DFT results

According to LAK + Landauer transport, the N-doped Σ5 (001) twist grain boundary of bcc Mo (at interstitial sites, 2.01 atoms nm⁻² of solute) (remark: the same calculation in r2SCAN missed its lab check on pure metals' clean boundaries; may not be converged) has a solute contribution to the specific grain boundary resistance of 0.26 fΩ m², an area-specific resistance of 1.45 fΩ m², an average electron reflection coefficient of 63.4 % and a Landauer conductance divided by cross-sectional area of 0.4378 ×10¹⁵ S/m².
At the r2SCAN + Landauer transport level, Σ3 (112)[1-10] symmetric tilt grain boundary of CsCl-structured NiAl with substitutional Zn on Al sites (segregant areal density 4.98 nm^-2) (remark: this method missed its lab check on pure metals' clean boundaries; may not be converged) shows a solute contribution to the specific grain boundary resistance of 0.051 fΩ m², an area-specific resistance of 0.342 fΩ m², an average electron reflection coefficient of 26.4 % and a Landauer conductance divided by cross-sectional area of 0.7712 ×10¹⁵ S/m².
At the PBEsol + Landauer transport level, interstitial C at the asymmetric 64° grain boundary (8 -9 1 12)/(3 2 -5 -18) in hcp Ru (site ranked 9 of 106 from the most stable by a learned potential, 0.8 solute atoms per nm²) (remark: the same calculation in r2SCAN missed its lab check on pure metals' clean boundaries) shows a solute contribution to the specific grain boundary resistance of -0.010 fΩ m², an area-specific resistance of 0.682 fΩ m², a 1 − T̄ for electrons incident from the (8 -9 1 12) grain (T̄ = mean transmission probability) of 53.0 %, a 1 − T̄ for electrons incident from the (3 2 -5 -18) grain (T̄ = mean transmission probability) of 54.9 % and a Landauer conductance divided by cross-sectional area of 0.7909 ×10¹⁵ S/m².
According to r2SCAN + Landauer transport, W at the Σ9 (221)[1-10] symmetric tilt grain boundary in fcc Cu (substitutional at Cu site, 1.3 solute atoms/nm²) (remark: this method missed its lab check on pure metals' clean boundaries; may not be converged) has a solute contribution to the specific grain boundary resistance of 0.368 fΩ m², an area-specific resistance of 0.618 fΩ m², an average electron reflection coefficient of 41.3 % and a Landauer conductance divided by cross-sectional area of 0.6686 ×10¹⁵ S/m².
At the LAK + Landauer transport level, S at the Σ7(321)[-111] symmetric tilt GB in fcc Ir (substitutional at Ir site, 3.62 solute atoms/nm²) (remark: the same calculation in r2SCAN missed its lab check on pure metals' clean boundaries; the solute changed the boundary's structure; may not be converged) shows a solute contribution to the specific grain boundary resistance of 0.003 fΩ m², an area-specific resistance of 0.819 fΩ m², an average electron reflection coefficient of 61.8 % and a Landauer conductance divided by cross-sectional area of 0.7543 ×10¹⁵ S/m².
At the r2SCAN + Landauer transport level, Si at the Σ3(111)[1-10] coherent twin boundary in fcc Rh (substitutional at Rh site, 3.2 solute atoms/nm²) (remark: this method missed its lab check on pure metals' clean boundaries; may not be converged) shows a solute contribution to the specific grain boundary resistance of 0.233 fΩ m², an area-specific resistance of 0.307 fΩ m², an average electron reflection coefficient of 40.4 % and a Landauer conductance divided by cross-sectional area of 1.317 ×10¹⁵ S/m².
According to PBEsol + Landauer transport, interstitial B at the Σ3 (112)[1-10] symmetric tilt grain boundary in CsCl-type RuAl (2.29 solute atoms per nm²) (remark: the same calculation in r2SCAN missed its lab check on pure metals' clean boundaries; may not be converged) has a solute contribution to the specific grain boundary resistance of 0.149 fΩ m², an area-specific resistance of 0.771 fΩ m², an average electron reflection coefficient of 51.3 % and a Landauer conductance divided by cross-sectional area of 0.6656 ×10¹⁵ S/m².
At the r2SCAN + Landauer transport level, the symmetric (112)[1-10] tilt GB in CuAl2 (θ phase) decorated with O interstitials (segregant areal density 1.21 nm^-2) (remark: this method missed its lab check on pure metals' clean boundaries; may include another fault beside the boundary; a lower structure may exist; may not be converged) shows a solute contribution to the specific grain boundary resistance of 0.13 fΩ m², an area-specific resistance of 0.718 fΩ m², an average electron reflection coefficient of 41.7 % and a Landauer conductance divided by cross-sectional area of 0.5806 ×10¹⁵ S/m².
At the LAK + Landauer transport level, interstitial F at the (113) twin boundary in C54 TiSi2 (1.4 solute atoms per nm², with a the shortest axis and c the longest) (remark: the same calculation in r2SCAN missed its lab check on pure metals' clean boundaries; may not be converged) shows a solute contribution to the specific grain boundary resistance of 0.14 fΩ m², an area-specific resistance of 1.80 fΩ m², an average electron reflection coefficient of 52.1 % and a Landauer conductance divided by cross-sectional area of 0.2897 ×10¹⁵ S/m².